Computed values

[r2SCAN+rVV10] amorphous Si30In25Zn25W20 oxide (remark: a learned potential made the glass): volumetric mass density = 5.185 g/cc, Young's modulus E = 76.8 GPa, mean cation coordination number = 4.69, mean bond length ⟨d⟩ = 1.910 Å, energy of formation ΔEf = -2.24 eV per atom
[r2SCAN+rVV10] glassy SiYAlON (21 at.% Si, 10.3 at.% Y, 9.9 at.% Al, 31.7 at.% O and 27 at.% N) (remark: a learned potential made the glass): volumetric mass density = 3.627 g/cc, Young's modulus E = 142 GPa, mean cation coordination number = 4.66, mean bond length ⟨d⟩ = 1.959 Å, energy of formation ΔEf = -2.35 eV per atom
[r²SCAN] melt-quenched amorphous Ca–Ti–Cu (68 at.% Ca, 20 at.% Ti and 12 at.% Cu) (remark: a learned potential made the glass): volumetric mass density = 2.172 g/cc, mean coordination number ⟨r⟩ = 11.9, mean bond length ⟨d⟩ = 3.576 Å, energy of formation ΔEf = 0.134 eV per atom
[r2SCAN+rVV10] amorphous Si64Al31Na5 oxide (remark: a learned potential made the glass): volumetric mass density = 2.454 g/cc, Young's modulus E = 78.7 GPa, mean cation coordination number = 4.11, mean bond length ⟨d⟩ = 1.723 Å, energy of formation ΔEf = -3.00 eV per atom
[r2SCAN+rVV10] glassy hafnium lutetium oxide (Lu/(Hf+Lu) = 0.38) (remark: a learned potential made the glass): volumetric mass density = 9.438 g/cc, Young's modulus E = 138 GPa, mean cation coordination number = 6.33, mean bond length ⟨d⟩ = 2.161 Å, energy of formation ΔEf = -3.75 eV per atom
[r²SCAN] amorphous Fe60Co29Ta11 (remark: a learned potential made the glass): volumetric mass density = 9.482 g/cc, mean coordination number ⟨r⟩ = 12.7, mean bond length ⟨d⟩ = 2.611 Å, energy of formation ΔEf = 0.0649 eV per atom
[r2SCAN+rVV10] glassy titanium germanium bismuth oxide (Ge/(Ti+Ge+Bi) = 0.3, Bi/(Ti+Ge+Bi) = 0.27) (remark: a learned potential made the glass): volumetric mass density = 5.425 g/cc, Young's modulus E = 73.5 GPa, mean cation coordination number = 5.18, mean bond length ⟨d⟩ = 2.009 Å, energy of formation ΔEf = -2.35 eV per atom
[r2SCAN+rVV10] glassy SiAlON (36.6 at.% Si, 6 at.% Al, 8 at.% O and 49.4 at.% N) (remark: a learned potential made the glass): volumetric mass density = 3.008 g/cc, Young's modulus E = 242 GPa, mean cation coordination number = 4.03, mean bond length ⟨d⟩ = 1.749 Å, energy of formation ΔEf = -1.34 eV per atom
[r²SCAN] melt-quenched amorphous Co–Fe–Y–B (64 at.% Co, 15 at.% Fe, 6 at.% Y and 15 at.% B) (remark: a learned potential made the glass): volumetric mass density = 7.816 g/cc, mean coordination number ⟨r⟩ = 12.1, mean bond length ⟨d⟩ = 2.504 Å, energy of formation ΔEf = 0.00639 eV per atom
[a learned potential] glassy SiLaAlON (17.5 at.% Si, 14 at.% La, 7.4 at.% Al, 48.8 at.% O and 12.2 at.% N): volumetric mass density = 4.253 g/cc, number of atoms per unit volume = 71.33 atoms/nm³, mean cation coordination number = 5.178
[a learned potential] glassy Ga–Te (15 at.% Ga and 85 at.% Te): volumetric mass density = 5.556 g/cc, number of atoms per unit volume = 28.13 atoms/nm³, average coordination = 2.607
[r2SCAN+rVV10] glassy gallium silicon tungsten zinc oxide (Si/(Ga+Si+W+Zn) = 0.28, W/(Ga+Si+W+Zn) = 0.2, Zn/(Ga+Si+W+Zn) = 0.2) (remark: a learned potential made the glass): volumetric mass density = 4.630 g/cc, Young's modulus E = 61.3 GPa, mean cation coordination number = 4.34, mean bond length ⟨d⟩ = 1.818 Å, energy of formation ΔEf = -2.26 eV per atom